Calculated properties

formula  case  method  remark  result
thermal ALD of CuAl2 on Al/Cu-terminated θ-CuAl2(101) from Cu(P(CH3)3)Cp, then Al(CH3CH(CH2)CH3)3  doses: 10 Pa for 2 s then 100 Pa for 10 s, with 5 s purges  a mean-field microkinetic model on r²SCAN+rVV10//rev-vdW-DF2 (worse than guessing on published processes)  this model missed its lab check; the precursor already loosens a ligand as it lands; the model has no sink for the precursor's carbon, so any that stays limits growth; saturation is unsure, as dense layers rebuild the surface; the cycles deposit an excess of the co-reactant's metal, off the film's composition, with solid C favoured; the amount may depend on the film's assumed reach; the co-reactant alone keeps depositing its own metal  net growth per cycle (GPC) of Al at 200 °C 670 atoms/nm²; net growth per cycle (GPC) of Cu at 200 °C 29 atoms/nm²
thermal ALD of CoAl on Al/Co-terminated CoAl(110) from Co(tmeda)Cl2, then Al(CH3)3  doses: 10 Pa for 2 s then 100 Pa for 10 s, with 5 s purges, tmeda: tetramethylethylenediamine  a mean-field microkinetic model on rev-vdW-DF2 (worse than guessing on published processes)  this model missed its lab check; the model has no sink for the precursor's carbon, so any that stays limits growth; the cycles deposit an excess of the co-reactant's metal, with solid C favoured; the co-reactant alone keeps depositing its own metal  net growth per cycle (GPC) of Al at 300 °C 1.9 atoms/nm²; net growth per cycle (GPC) of Co at 300 °C 0.00 atoms/nm²; net growth per cycle (GPC) of Al at 400 °C 60 atoms/nm²; net growth per cycle (GPC) of Co at 400 °C 0.00 atoms/nm²
thermal ALD of Ni2Al3 on Al-terminated Ni2Al3(10-11) from Ni(tmeda)Cl2, then Al(CH3)3  doses: 10 Pa for 2 s then 100 Pa for 10 s, with 5 s purges, tmeda: tetramethylethylenediamine  a mean-field microkinetic model on RPBE//rev-vdW-DF2 (worse than guessing on published processes)  this model missed its lab check; the precursor already loosens a ligand as it lands; the model has no sink for the precursor's carbon, so any that stays limits growth; the precursor may be bound too weakly, as this method favours another spin; saturation is unsure, as dense layers rebuild the surface; no growth of Ni2Al3, with solid C favoured; that may be false, as this functional puts deposition too far uphill; a gap in growth may be false, as a full layer can jam in the model  net growth per cycle (GPC) of Al at 200 °C 0.010 atoms/nm²; net growth per cycle (GPC) of Ni at 200 °C 0.00 atoms/nm²